DFT results

With PBE+D4, we obtain for the (111) surface of Au in Fm-3m (7.1 Å film) (remark: doubtful: it includes the strain energy of another functional's geometry) a surface energy of 1.3 J/m². In experiments on Au (Fm-3m), the mean surface energy is 1.4 J/m² (solid-vapor).
Calculations on the (100) face of cobalt nickel silicide CoNiSi2 in Pmn2_1, #31 (film thickness 6.3 Å) with DFT (PBE) yield a WF of 4.7 eV.
Calculations on a P-for-O substitution (P(O)) (site 1 of 2) in ordered Sn0.5Si0.5O2 in C222_1, #20 (substituted fraction x = 1/16) with DFT (PBE) yield a length of lattice vector a of 7.602 Å, a cell parameter along the b axis of 7.596 Å, a lattice constant c of 7.648 Å, a mean distance between the dopant and the closest atom of 2.257 Å and a relative variation of the volume per atom of 4.989 %.
With WC, we obtain for Zn2AsBr(11-20) surface in R3m, #160 (film thickness 10.1 Å) (remark: doubtful: it includes the strain energy of another functional's geometry) a surface energy of 0.3 J/m².
Calculations on anti-CdCl2-type Cs2O with DFT (r2SCAN) yield a ΔHf of -1.1 eV/atom. In the lab, it shows a formation enthalpy of -346 kJ/mol (anti-CdCl2 type).
Calculations on ordered Ga0.2Al0.8Sb(11-20) surface in R3m, #160 (film thickness 4.3 Å) with BLYP+D3 yield an IP of 4.6 eV.
With DFT (r2SCAN), we obtain for an As-for-Si substitution (As(Si)) (next to 2 Si, 3 Ti and 4 Zr) in ordered Zr0.5Ti0.5Si in Pmc2_1, #26 (substituted fraction x = 1/16) a DOS near EF (about ±0.4 eV) of 0.351 states/eV per atom.
With DFT (PBEsol), we obtain for ordered Ge0.5Si0.5O2(010) surface in Pc, #7 (film thickness 5.1 Å) a calculated direct gap Eg,dir of 4.229 eV.
With DFT (r2SCAN), we obtain for intermetallic FeCoPt6Ni4 in I4/mmm, #139 a DOS near EF (about ±0.4 eV) of 0.897 states/eV per atom, a spin polarisation near the Fermi level of -56.13 % and a maximum spin magnetic moment on a single atom of 3.307 μ_B.
With PET-OMAD-S (machine-learned potential), we obtain for neutral Te on the S site (Te(S)) (site 1 of 2) in ordered GeS0.5Te0.5 in Cm, #8 (pure-element reservoirs, 32-atom supercell) a ΔEf of 0.4 eV.
Calculations on rutile TiO2(001) surface (film thickness 4.5 Å) with PET-OMAD-S (machine-learned potential) yield a surface energy of 2.1 J/m². Experiment gives TiO2 (rutile, P42/mnm) a mean surface energy of 2.2 J/m² (surface enthalpy).
With DFT (PBE), we obtain for ordered Zr0.5Ti0.5O2(100) surface in Pmma, #51 (film thickness 3.9 Å) an IP of 7.1 eV.
Calculations on intermetallic Ni3Zn2Pt in C2/m, #12 with DFT (PBE) yield a ΔHf of -0.2 eV/atom.
Calculations on the (11-20) face of lithium arsenide Li3As in P6/mmm, #191 (film thickness 9.0 Å) with r²SCAN+D3(BJ) (remark: doubtful: it includes the strain energy of another functional's geometry) yield a surface energy of 0.6 J/m².
Calculations on a neutral Br-site vacancy (V(Br)) in RbKBrI in P4/mmm, #123 (simulation box of 32 atoms) with PBE0 yield a net μ_spin per cell of 1 μ_B and a maximum spin magnetic moment on a single atom of 0.007 μ_B.
With DFT (PBE), we obtain for InSnO3Br in Pmmm a DOS near EF (about ±0.4 eV) of 0.174 states/eV per atom.